First-principles data

Formula	Symmetry	Case	Functional	Remark	Result
hexagonal Mn2Ge (manganese germanide)	P-62m	-	DFT-PBEsol	-	a 6.430 Å; c-axis lattice parameter 3.329 Å; ρ_calc 7.627 g/cm³; ⟨d_NN⟩ 2.443 Å; minimum atomic pair distance r_min 2.366 Å
trigonal Zr6PtGe2 (zirconium platinum germanide)	P31m	neutral Pt-on-Ge antisite (PtGe), 27-atom cell	r2SCAN+SOC	-	DOS within ~0.4 eV of E_F 0.909 states/eV per atom
tetragonal MgCdSe2 (magnesium cadmium selenide)	I-42d	-	r2SCAN+D3(BJ)+SOC	-	conduction-band effective mass 0.18 m_0
tetragonal Zr2Hf3CN4 (110) surface	I4mm	6.8 Å film	DFT-HSE06	-	electron work function 2.26 eV
tetragonal Ca-Zn-Ga-Al compound CaZn2GaAl	I-4m2	In at the Zn position (InZn), 1 in 10	DFT-r2SCAN	-	a 4.094 Å; c-axis lattice parameter 11.46 Å; mean dopant–neighbour distance over the 5 closest atoms 2.723 Å; relative variation of the volume per atom 2.324 %
Yb7Au3	P63mc	-	v2-sregTM	-	DOS within ~0.4 eV of E_F 0.588 states/eV per atom
monoclinic Ba3MoO6 (barium molybdenum oxide)	C2/m	Sr at the Ba position (SrBa) (6-fold site), 1 in 12	WC	doubtful: it includes the strain energy of another functional's geometry	substitution energy -0.75 eV
tetragonal Ti-Nb-Zn compound Ti9NbZn2	P4/mmm	-	DFT-PBEsol	-	DOS within ~0.4 eV of E_F 1.306 states/eV per atom
tetragonal Ba-Rh-Ir-Sn compound BaRhIrSn2 (100) surface	P4/nmm	6.9 Å film	DFT-HSE06	doubtful: it includes the strain energy of another functional's geometry	surface energy γ 0.89 J/m2
monoclinic ScAlTa2O8 (scandium aluminum tantalum oxide)	P2/m	neutral vacant O site (VO) (next to 2 Sc and 1 Ta), 24-atom cell	DFT-r2SCAN	-	computed largest gap near E_F 2.203 eV; computed gap between the highest occupied and lowest unoccupied levels 0.000 eV
orthorhombic InGaAlP3 (indium gallium aluminum phosphide)	Cmc2_1	-	DFT-r2SCAN	-	reciprocal of the direction-averaged inverse hole effective mass 0.335 m_0
SrZnAsF	P4/nmm	-	SevenNet-l3i5 (machine-learned potential)	-	enthalpy of formation -1.92 eV atom⁻¹
hexagonal Ti2SnN (titanium tin nitride)	P6_3/mmc	(11-20)-oriented surface, 7.8 Å film	DFT-r2SCAN	-	computed band gap 0.00 eV
rhombohedral CrAlF6 (chromium aluminum fluoride)	R-3	-	DFT-r2SCAN	-	enthalpy of formation -3.48 eV atom⁻¹
hexagonal La-Co-Ni compound LaCoNi	P-6m2	neutral N interstitial (N_i), 24-atom cell	MVS	-	electron spin polarization in an energy window around E_F -52.63 %; M_tot per cell 12.84 μB; max. atomic spin moment m_s 1.742 μB
ThCuAsO	P4/nmm	(100) surface, 7.9 Å film	DFT-r2SCAN	-	E_vac − E_VBM 3.11 eV